First-principles data

crystal & system & functional & mean Ti–N anchoring bond length, pre-kick [Å] & mean Ti–O anchoring bond length, pre-kick [Å] & Bader charge on the kicked Ti atom before the kick [e] & mean Bader charge ⟨q_N⟩ of its bonding partners before the recoil [e] & mean Bader charge ⟨q_O⟩ of its bonding partners before the recoil [e] \\
\hline
(100) surface of TiN, bare before 5.6 N per nm² were replaced by O & recoil ejection of Ti from the surface, θ = 0° kick along the outward normal to Ti, anchored by 3 Ti-N and 2 Ti-O bonds, 0.27 Å below the highest atom, 0.71 nm² cell, 0 K & r²SCAN & 2.04 & 2.20 & 1.68 & -1.77 & -1.43 \\